Simulation summary

bare (001) surface of C54-TiSi2, surface Ti atom (bonded to 8 Si, and to O of the adsorbate; level with the adsorbate-free surface's top heavy atom; one of 2 alike) beside intact adsorbed acetylacetone (enol), θ = 0.64 nm⁻²; r2SCAN ΔSCF on r2SCAN+rVV10 geometries (remark: its lab check passed, but had no case like this; the thin slab distorts; the surface is metastable, as it has a lower form; its calibration, in a metal, may not carry over); titanium 2p3/2 electron binding energy below the Fermi level after calibration against a single experimental peak: 454.06 eV
Hf(MeCp)2Me(OMe) adsorbed on bare Ru(0001), adsorbed without dissociation, 0.63/nm²; r2SCAN+rVV10 (remark: partly dissociated, with a bond stretched by over 18%; at best metastable, as a reacted form is lower in r2SCAN+rVV10); shortest C_ads–Ru_surf bond distance: 2.16 angstrom; largest-magnitude change in Hf-C bond length on adsorption (signed): 0.646 angstrom; maximum adsorption-induced C–C bond length change: 0.085 angstrom; largest-magnitude change in Hf-O bond length on adsorption (signed): -0.036 angstrom
Al3Ti [I4/mmm], 0.2 at.% excess Al, D022 structure; PBEsol + dilute-defect thermodynamics (remark: the same calculation in r2SCAN missed its lab check on diffusion in compounds); Q_eff for basal-plane diffusion via Al vacancies at 300 °C, E_f + Em: 3.43 eV; Q_eff for basal-plane diffusion via Ti vacancies at 300 °C, E_f + Em: 3.24 eV; apparent basal-plane diffusion activation energy at 300 °C, Al antisite–vacancy complex mechanism, formation plus migration: 3.49 eV; apparent basal-plane diffusion activation energy at 300 °C, Ti antisite–vacancy complex mechanism, formation plus migration: 6.24 eV; Q2V,eff (⟂ c, 300 °C), E_f,2V + Em,2V: 4.17 eV; effective activation energy of diffusion perpendicular to the c axis at 300 °C, Al interstitial mechanism, formation and migration included: 3.05 eV
bare Co(0001) surface, ordered monolayer of the sulfonic acid C8H18O3S (R-SO3H → RSO3* + ½ H2, R = octyl), Γ = 3.81 molecules nm⁻², 1/cell; r2SCAN+rVV10 on rev-vdW-DF2 geometries (remark: not checked against measurements); energy change per molecule on reaction of the gas with the uncoated surface (negative if energy is released): -1.98 eV; work function of the unfunctionalized surface: 5.11 eV
ZrBi2 [Pnnm], r2SCAN-relaxed structure, c < a < b; hybrid DFT (HSE06) (remark: without dispersion, so weakly bound layers or chains may lie too far apart); mean Fermi velocity vF: 4.24 ×10⁵ m/s
Ti on Zr's site in free-standing monolayer 1T-ZrS2; rev-vdW-DF2 (remark: such values missed their lab check); (+2/0) CTL above the VBM: -0.42 eV; (+2/0) CTL below the CBM: 1.56 eV; Fermi-level position of the +2/0 charge-state transition, with the vacuum level as zero: -7.02 eV; (0/-1) CTL above the VBM: 1.23 eV; (0/-1) CTL below the CBM: -0.09 eV; Fermi-level position of the 0/-1 charge-state transition, with the vacuum level as zero: -5.37 eV
InGaZnO4 (amorphous, low density, 4.75 g/cm³), O atom (bonded to 1 Ga and 2 Zn; 3.80 Å from the defect) at interstitial H (charge +1; as a hydroxyl; nearest metals In at 2.5 Å, In at 2.5 Å, Zn at 2.6 Å, In at 2.7 Å and In at 2.7 Å); DFT (r2SCAN) (remark: such values missed their lab check; a learned potential made the glass); C_Q (e²qQ/h) of ¹⁷O: 4.30 MHz; electric field gradient asymmetry parameter: 0.76
baddeleyite-type HfO2, O vacancy complexed with In on the Hf site, charge +2, spin 1/2, on the O site with 3 Hf at a mean 2.08 Å, about C1 symmetry, nucleus: O with 2 Hf at 2.03 to 2.16 Å and 1 In at 2.12 Å, 2.67 Å from the atom with the most spin; hybrid DFT (HSE06); ¹⁷O hyperfine coupling (Axx + Ayy + Azz)/3: -10.8 MHz; uniaxial hyperfine constant b of the oxygen-17 nucleus (A∥ = a + 2b): -10.8 MHz; ¹⁷O quadrupolar coupling constant CQ: -3.13 MHz; asymmetry parameter η: 0.74; net unpaired spin inside the atomic Voronoi polyhedron: 0.059 electrons; s-orbital spin population in the atom's PAW sphere: 0.002 electrons
gas-phase reaction SiCl2(AsH3) → SiCl2 + AsH3; a collision-limit estimate on r2SCAN-D4//PBE0-D3(BJ) (remark: not checked against measurements; at the collision or kT/h limit); common logarithm of an upper bound on the high-pressure-limit rate constant in s⁻¹ at 200 °C: 13.0
bare TiN(100), ordered monolayer of the thiol C6H6S (R-SH → RS* + ½ H2, R = phenyl), 3.2 molecules per nm², 2 per cell; BEEF-vdW on rev-vdW-DF2 geometries (remark: not checked against measurements); energy change per molecule on reaction of the gas with the uncoated surface (negative if energy is released): -1.21 eV; work function of the unfunctionalized surface: 3.14 eV
an isolated pair of neutral C and Fe atoms, lowest electronic state found, spin-unrestricted; scalar-relativistic Hartree-Fock (remark: unlike r2SCAN's); Nα − Nβ at R = 0.8 Å: 2
gas-phase dissociative electron attachment e⁻ + SiH3(OiPr) → SiH2(OiPr)⁻ + H; r2SCAN-D4//ωB97X-D3(BJ) (remark: not checked against measurements); thermochemical threshold at 0 K: 2.56 eV
bare Mo(110) surface, ordered monolayer of the phosphonic acid C6H6F9O3P (R-PO(OH)2 → RPO3H* + ½ H2, R = 1H,1H,2H,2H-perfluorohexyl), Γ = 3.58 molecules nm⁻², 1/cell; rev-vdW-DF2; no. of gauche bonds in tails: 0 per cell; mean number of adsorbate–substrate bonds: 3 per molecule; average distance from the adsorbate's O to the surface Mo atoms it is bonded to: 2.22 angstrom
gas-phase ligand-exchange reaction MoF6 + SiH(CH3)3 → MoHF5 + SiF(CH3)3; r2SCAN-D4//ωB97X-D3(BJ) (remark: not checked against measurements); heat of reaction ΔH at 298 K: -15.6 kJ mol⁻¹
4H-SiC, O in an interstitial position, energetically preferred configuration in each charge state; hybrid DFT (HSE06) (remark: not checked against measurements); ΔEf (q = 0) at a hydrostatic volume change ΔV/V0 = -1.5%: 217 meV; ΔEf (q = 0) at a hydrostatic volume change ΔV/V0 = +1.5%: -211 meV; strain-induced shift in formation energy under -2% in-plane biaxial strain on (001), charge state q = 0: 82 meV; strain-induced shift in formation energy under +2% in-plane biaxial strain on (001), charge state q = 0: -105 meV; E_form(ε = -1%) − E_form(ε = 0), uniaxial σ ∥ [100], q = 0, lowest-energy orientation: -13 meV; E_form(ε = +1%) − E_form(ε = 0), uniaxial σ ∥ [100], q = 0, lowest-energy orientation: -36 meV
cleavage of the Si–O bond of Si(CH3)(OH)2–OSiH3, a molecular model of a low-κ organosilicate dielectric, by HF together with HCl in water, 3 more waters included explicitly, 1 mol dm⁻³ etchant with its components already associated, proceeds associatively; ωB97M-V/SMD//B3LYP-D4 (remark: this method missed its lab check); ΔG(separated reactants → product complex) at 25 °C: 1.7 kJ mol⁻¹